O$_{3}$* → O$_{2}$* + O* on Rh(111) precovered with 9.9 CO/nm² (surface cell area 1.01 nm²) was studied in harmonic transition-state theory on rev-vdW-DF2 (remark: this method missed its lab check on clean surfaces' barriers; it may split as it lands), where its log10 k$_{fwd}$ (s⁻¹) at 200 °C equals 13.0, its log10 k$_{fwd}$ (s⁻¹) at 300 °C equals 13.1 and its log10 k$_{fwd}$ (s⁻¹) at 400 °C equals 13.1.